{"compound": "FeNi", "space_group": "Pmma", "method": "MACE-MPA-0 (machine-learned potential)", "formation energy [eV/atom]": -0.03}
{"compound": "CaAuGa3", "space_group": "I4mm", "method": "DFT-PBEsol", "formation energy [eV/atom]": -0.54}